Computed values

Compound	Space group	Theory	Result
ErAsTe	Pnma	r2SCAN	average on-site IFC (Er) 111 N/m; average on-site IFC (As) 109 N/m; average on-site IFC (Te) 103 N/m
Cu3Sn	P63/mmc	r2SCAN	average on-site IFC (Cu) 76 N/m; average on-site IFC (Sn) 126 N/m